Calculated properties

| crystal | case | theory | remark | result |
|---|---|---|---|---|
| Ru(0001)-(2×2) with 0.25 ML of O in hcp sites | Cl atom (bonded to In) of intact adsorbed InCl3, coverage 0.99 per nm² | PBEsol ΔSCF on r2SCAN+rVV10 geometries | its lab check passed, but had no case like this; partly dissociated, with a bond stretched by over 18%; at best metastable, as a reacted form is lower | Cl 2p3/2 core-level binding energy relative to EF (calibrated against one experimental peak) 197.89 eV |
| TiN(111) covered by 2/3 ML O + 1/3 ML OH, both on the N sites that continue the bulk lattice | Cl atom (bonded to Hf; accepting an H bond from O; one of 4 alike) of intact adsorbed HfCl4, coverage 1.08 per nm² | RPBE ΔSCF on r2SCAN+rVV10 geometries | its lab check passed, but had no case like this; an idealized termination | Cl 2p3/2 core-level binding energy relative to EF (calibrated against one experimental peak) 198.68 eV |
| hydroxylated α-Al2O3(0001) termination with 15.3 μ-OH/nm² | Cl atom (in BCl; bonded to B) of the adsorbed product of the step O-H* + O-BCl2* → (O)2BCl* + HCl (earlier: BCl3 binds at O-H and loses Cl as HCl), coverage 0.73 per nm² | r2SCAN ΔSCF on r2SCAN+rVV10 geometries | its lab check passed, but had no case like this; the product may have lower forms | EB(Cl 2p3/2) (adsorbate-free surface E_vac = 0, calibrated to one experimental line) 204.06 eV |
| AlN(0001) surface with 3/4 of the topmost Al atoms terminated by NH2 and the remaining 1/4 by NH3 | Cl atom (bonded to Al of the surface; accepting 4 H bonds from N) of reacted Si2Cl6 (split into Cl5H2NSi2 (with NH2 from the slab, with no bond to the surface) and Cl (on Al)), coverage 1.00 per nm² | HSE06 ΔSCF on r2SCAN+rVV10 geometries | its lab check passed, but had no case like this; the slab has an unscreened polarization field; the slab's own field lowers the top's lines by roughly 0.55 eV against the substrate's; other products may be lower | EB(Cl 2p3/2) (adsorbate-free surface E_vac = 0, calibrated to one experimental line) 202.91 eV |